Calculated properties

crystal, space group, theory, remark, ΔH_f [eV atom⁻¹]
Ca3CuAl3Si2, P-62m, HSE06, doubtful: it includes the strain energy of another functional's geometry, -0.41
Al4GaAs5, Imm2, optB88-vdW, doubtful: it includes the strain energy of another functional's geometry, -0.55
rhombohedral LaAgNiZn, "R3m, #160", WC, -, -0.26
rhombohedral Ga2Al3PSb4, "R3m, #160", PET-OMat-S (machine-learned potential), -, -0.19
tetragonal tungsten trisulfide, "P4/ncc, #130", LDA, doubtful: it includes the strain energy of another functional's geometry, -0.46
orthorhombic NbZr2CN2, "Imm2, #44", PBEsol, -, -1.43
Hf2Ti4CN5, P3m1, MS1, doubtful: it includes the strain energy of another functional's geometry, -1.61
monoclinic magnesium germanium nitride, "Cm, #8", PBEsol, -, -0.58
tetragonal CaAg2SnSe4, "I-4, #82", PET-OMat-S (machine-learned potential), -, -0.63
MoFe3Si2, P4/mmm, r2SCAN, -, -0.10
tetragonal YZrPb, "P4/nmm, #129", SevenNet-0 (machine-learned potential), -, -0.42
Ge3S2Se2Te2, P3m1, r2SCAN+rVV10, -, -0.10
monoclinic Ag2Ga2SSe3, "C2, #5", PBEsol, -, -0.44
monoclinic TeSe2, "C2, #5", LDA, doubtful: it includes the strain energy of another functional's geometry, 0.01
Mg2Al2S2Se3, P-3m1, rVV10, -, -1.20
Mg2ZnN2, C2/m, optB88-vdW, -, -0.79